Computed values

Cs3GeSe3 (C2/c) / r²SCAN+rVV10 / elastic stiffness constant C11: 34.7 GPa / elastic stiffness constant C12: 10.1 GPa / elastic stiffness constant C13: 10.5 GPa / elastic stiffness constant C22: 27.6 GPa / elastic stiffness constant C23: 4.4 GPa / elastic stiffness constant C33: 26.4 GPa
ZrTiInAl (P4mm) / r²SCAN / real part of the dielectric constant at a wavelength of 633 nm: 1.8 / dielectric loss factor ε″ at 633 nm wavelength: 17